DFT results

Crystal	Space group	Method	E_form [eV per atom]
AlBr6In2	No. 81	r²SCAN+rVV10	-1.03
Nb3Pd	Cmmm	r²SCAN	-0.17